With vdW-DF-cx, we obtain for VTaSe₅ [I4mm, No. 107] (pressurized to 1.5 GPa) an average DOS within approximately ±0.2 eV of the Fermi level of 0.628 states/eV per atom, a spin polarization near the Fermi level of 3.85 % and a maximum local spin moment of 0.124 μ_B.